First-principles data

Calculations on bismuth tetratitanate in C2/c with DFT-HSE06 yield a HSE06 BTE lattice thermal conductivity κ_L in the best-conducting direction at 300 K of 3.24 W m-1 K-1.
With DFT-PBEsol, we obtain for Hf2InNb2 in P4/nmm a cell volume per atom of 19.8 A^3/atom.
Calculations on Be3Fe6Ga2Si5 in P4/mmm with DFT-PBEsol (remark: the magnetic order is undecided) yield a magnetic moment of 0.01 μB/atom.
With DFT-PBEsol, we obtain for the (20-21) surface of D019 InTi3 in P63/mmc an electron work function of 4.20 eV.
Calculations on Ge2Sn17 in P1 with HSEsol yield a formation energy from the elements of 0.13 eV per atom.
With DFT-r2SCAN, we obtain for AlN2Sc in Pna21 an ε_inf of 5.36, a lowest optical phonon frequency at Γ of 164 cm^-1 and a highest phonon frequency at Γ with the non-analytical term correction of 843 cm^-1.
Calculations on LiLuTi2O6 in Pnma with DFT-r2SCAN yield an energy relative to competing phases of 17 meV/atom.
Calculations on Dy2GeSe in C2/c with DFT-r2SCAN yield a cell volume per atom of 24.7 A^3/atom.
With Boltzmann transport at a constant relaxation time (r²SCAN's bands fitted to HSE06's, with spin-orbit coupling), we obtain for SrO2 in Cmce (temperature: 600, bands: hse06, doping: 21) a Seebeck coefficient at 600 K and a hole concentration of 10²¹ cm⁻³ in the constant relaxation time approximation of 278 uV/K, a hole conductivity effective mass at p = 10²¹ cm⁻³ and 600 K of 3.09 m₀, a Fermi surface complexity factor at a hole concentration of 10²¹ cm⁻³ and 600 K of 5.1, a p-type PF_max (600 K, τ = 10 fs) of 70.5 μW/(cm K²), a doping-optimized p-type power factor along the most favorable axis at 600 K for a 10 fs scattering time of 95.8 μW/(cm K²) and a best-to-worst-axis S²σ ratio at 600 K, at the hole concentration that maximizes the best-axis S²σ of 2.6.
Calculations on Bi6Br2LaSr7 in P4/mmm with r²SCAN+rVV10 yield a magnetic moment of 0.00 μB/atom.
With DFT-r2SCAN, we obtain for Co4CuH24Mg7 in R3m a magnetic moment of 0.00 μB/atom.
With DFT-PBEsol, we obtain for Cd2CuLa5 in I4/mcm a magnetic moment of 0.00 μB/atom.
Calculations on rubidium niobate in Cc with DD-r²SCANH with spin-orbit coupling yield a calculated electronic band gap of 5.59 eV.
With DFT-r2SCAN, we obtain for ScNbO4 in P21212 a magnetic moment of 0.00 μB/atom.
With r²SCAN+rVV10, we obtain for the (102) surface of NSnTh in P4/nmm a surface energy γ of 1.07 J m⁻².
Calculations on half-Heusler FeSbTa with DFT-r2SCAN yield a cell volume per atom of 17.2 A^3/atom.